Within r2SCAN+rVV10 with HSE06 band edges, Ga vacancy in AgGaTe2 (space group I-42d) (in the growth that favours it most) is found to have a formation energy with Fermi level at valence band top (charge 0) of 1.90 eV and a formation energy with Fermi level at valence band top (charge -3) of 3.13 eV.
Within r2SCAN+U+rVV10, TlTi2Cl8 (space group P-1) is found to have a magnetic moment of 0.09 μB/atom.
orthorhombic PuOsB4 (space group Pbam) was studied in r²SCAN, where its field gradient Vzz (Os) equals -6.84 ×10²¹ V/m², its field gradient's asymmetry (Os) equals 0.90, its quadrupole coupling size (Os) equals 142 MHz and its highest NQR line (Os) equals 80.1 MHz.
Within G0W0@PBE, trigonal RbAg2SbS4 (space group P3221) (at the r2SCAN+rVV10 geometry) is found to have a theoretical least direct gap of 1.96 eV.